DFT results

Within r2SCAN+rVV10, Li$_{5}$AsSe$_{4}$Br$_{2}$(120) in Amm2 (remark: perhaps lowered by a distortion) is found to have a surface energy of 0.34 J/m2.
Y$_{3}$GeSe$_{2}$(105) in Immm was studied in DFT (r2SCAN), where its surface energy equals 0.76 J/m2.